Computed values

At the r2SCAN+D4 level, Bi$_{2}$GeS$_{4}$ in R-3m shows a cell volume per atom of 24.6 Å³ per atom.
According to r2SCAN with the coupling to phonons, Sc$_{3}$ZrN$_{4}$ in Pm-3m (spin-orbit: if heavy) has a γ (r2SCAN, with SOC correction if any) of 3.15 mJ/(mol K²).
According to DFT (r2SCAN), Sc$_{4}$Zr$_{5}$ in R-3m has a bulk modulus K of 74 GPa.
At the r2SCAN+U level, TlCuO in Pnma shows a bulk modulus K of 21 GPa.
At the DFT (r2SCAN) level, SrY$_{3}$Te$_{4}$ in R-3m shows a reflectance difference between polarizations at 555 nm of 2 points.
According to DFT (r2SCAN), K$_{3}$Bi$_{3}$Ti$_{4}$V$_{2}$O$_{18}$ in Pm has a ρ of 5.59 g/cm^3, a formation energy with respect to competing phases of 39 meV/atom and a cohesive energy of the solid of 5.50 eV per atom.
At the DFT (r2SCAN) level, PtS in P4$_{2}$/mmc shows a shear modulus G of 36 GPa and an E of 99 GPa.
According to DFT (r2SCAN), half-Heusler LiInGe in F-43m has a ΔH$_{f}$ of -0.33 eV per atom.
According to Boltzmann equation in r2SCAN, Pb4Sn2Sb2O13 in C2221 (temperature: 300) has an average κ$_{L}$ at 300 K (BTE, r2SCAN) of 1.31 W m-1 K-1, a lowest directional κ$_{L}$ at 300 K (r2SCAN, phonon BTE) of 1.24 W m-1 K-1, a κ$_{ph}$ anisotropy ratio (max/min, 300 K, r2SCAN-BTE) of 1.15, a mean fractional phonon linewidth ⟨Γ/ω⟩ at T = 300 K from r²SCAN of 4.2 % and a relative coherence contribution to the lattice thermal conductivity at 300 K (r2SCAN) of 48 %.
At the r2SCAN+rVV10 level, Rb$_{7}$NbBi$_{2}$Sb$_{2}$ in P2$_{1}$ shows a magnetic moment of 0.00 Bohr magnetons per atom.
According to DFT (r2SCAN), Sc$_{2}$SbI$_{2}$ in P-3m1 has a minimum plasma energy over polarizations of 0.45 eV, an intermediate-to-maximum principal plasma frequency ratio of 1, a fraction of incident solar radiation absorbed by a flat surface of 70 %, a light transmittance τ$_{v}$ of a layer of thickness 200 nm under daylight illumination of 6 %, a plasmonic FOM (−Re ε/Im ε) at 555 nm of 0.00 and a reflectance at 555 nm of 17 %.
According to Meep, on r2SCAN with the gap of HSE06, Ca$_{2}$TeBr$_{2}$ in R3m has a WGP ER (λ = 193 nm) of 38.4 dB and a transmittance of the wire-grid polariser at a wavelength of 193 nm of 25 %.
At the r2SCAN+rVV10 level, Tl$_{3}$AsS$_{3}$ in R3m shows a ρ of 7.05 g/cm^3, a formation energy with respect to competing phases of -26 meV/atom and a cohesive energy of the solid of 3.16 eV per atom. Experimentally, it has a density of 7.1 g/cm³ (ellisite, synthetic).
At the r2SCAN+rVV10 level, Rb$_{8}$Ge$_{4}$Sb$_{4}$O$_{3}$S$_{13}$I$_{4}$ in P1 shows a magnetic moment of 0.00 Bohr magnetons per atom.
At the DFT (r2SCAN) level, CaScZnGaAs$_{2}$O$_{2}$ in R3m shows a cell volume per atom of 17.6 Å³ per atom.
At the Boltzmann equation in r2SCAN level, Li$_{2}$MgCrRe$_{2}$B$_{6}$P$_{12}$ in Cm (temperature: 300) shows an average κ$_{L}$ at 300 K (BTE, r2SCAN) of 11.69 W m-1 K-1, a lowest directional κ$_{L}$ at 300 K (r2SCAN, phonon BTE) of 2.49 W m-1 K-1, a κ$_{ph}$ anisotropy ratio (max/min, 300 K, r2SCAN-BTE) of 6.73, a mean fractional phonon linewidth at T = 300 K from r²SCAN Boltzmann transport calculations of 0.57 % and a ratio of coherence conductivity κ$_{c}$ to total lattice thermal conductivity κ$_{L}$ at 300 K (BTE with the r2SCAN functional) of 3.43 %.
At the DFT (r2SCAN) level, the MgZn$_{4}$Se$_{5}$ (10-11) surface in P3m1 shows a surface formation energy of 0.49 J/m^2.
At the DFT (r2SCAN) level, Ti$_{4}$Se$_{3}$S in P-6m2 shows a magnetic moment of 0.00 Bohr magnetons per atom.
At the DFT-PBEsol level, hexagonal intermetallic PrCu2Al3 in P6/mmm, No. 191 (remark: 4f moments left out) shows a magnetic moment of 0.00 Bohr magnetons per atom.
According to r2SCAN+rVV10, CsCl-type LiHg in Pm-3m has a hyperbolic bandwidth of 0.00 eV, a C* of 3, a CIE 1976 lightness (L*) of 90, a CIELAB a* of 1, a color coordinate b* of -3 and a minimum plasma energy over polarizations of 8.53 eV.
According to DFT (r2SCAN), KMo$_{3}$Te$_{3}$ in P6$_{3}$/m has a shear modulus G of 19 GPa and an E of 46 GPa.
At the an optimally tuned hybrid with spin-orbit coupling level, Pb$_{3}$GeS$_{4}$ in Pm shows a theoretical E$_{gap}$ of 1.29 eV.
According to hybrid DFT (HSE06), Ge$_{4}$S$_{5}$ in Cmcm has a theoretical E$_{gap}$ of 1.81 eV.
According to DFT (r2SCAN), the Ru$_{2}$B (101) surface in P4$_{2}$/mnm has a vacuum work function of 5.28 eV.